PBE run on Cs2TaNbO6 (space group Pmm2, no. 25) (remark: doubtful) finished: effective mass of electrons = 0.52 m₀